Calculated properties

formula & symmetry & system & theory & remark & result \\
\hline
gas-phase reaction GaMe3(CO) → GaMe3 + CO & - & - & ωB97M(2)//PBE0-D3(BJ) & this method missed its lab check & bond strength as the dissociation enthalpy at T = 298 K 16.5 kJ/mol \\
zinc-blende GaAs & F-43m & Ba on Ga's site, charge -1, Ba relaxed off the site, no free-carrier scattering, 1e20 defects/cm³ & PBEsol (partly with r2SCAN force constants) + T-matrix and Boltzmann transport & the same calculation in r2SCAN missed its lab check on dopants that give free carriers; the defect's scattering is probably a little low; from a small supercell, whose images affect the defect strongly; rough, as an atom is too loosely held to be harmonic & lattice thermal conductivity (T = 300 K, boundary mean free path Λb = 20 nm) 4.13 W/m·K; lattice thermal conductivity (T = 300 K, boundary mean free path Λb = 100 nm) 6.78 W/m·K; lattice thermal conductivity (T = 300 K, boundary mean free path Λb = 1000 nm) 9.07 W/m·K \\